First-principles data

Within rev-vdW-DF2, boron interstitial in the subsurface region of Rh(100) (1.7 boron atoms per nm², in the most stable of the sites lying 2.15 to 4.3 Å under the surface) is found to have a frozen-host frequency of the lowest-lying of the three vibrational modes of the boron atom of 590 cm^-1, a middle of three vibrational eigenfrequencies with only the B atom free to move of 628 cm^-1 and a highest of the three vibrational frequencies of B (host atoms fixed) of 630 cm^-1. the saddle point for B migration into the Al-terminated (100) surface of NiAl (1.5 boron atoms nm⁻², on the path linking the energetically preferred shallow (≤ 2.15 Å) and deeper (2.15–4.3 Å) subsurface positions) was studied in rev-vdW-DF2 (remark: run without spin, though it may be magnetic), where its B local-mode frequency, lower of two normal to the migration path, host frozen equals 597 cm^-1 and its wavenumber ν̃ of the higher of two localised B modes across the path in a static lattice equals 786 cm^-1. boron interstitial in the subsurface region of Mo(100) (1.3 B atoms/nm², lowest-energy site within 2.15 Å below the surface) was studied in rev-vdW-DF2 (remark: a host atom moved far off its site; metastable, as a structure with a displaced host atom lies lower), where its frozen-host frequency of the lowest-lying of the three vibrational modes of the boron atom equals 352 cm^-1, its middle of three vibrational eigenfrequencies with only the B atom free to move equals 483 cm^-1 and its highest of the three vibrational frequencies of B (host atoms fixed) equals 605 cm^-1.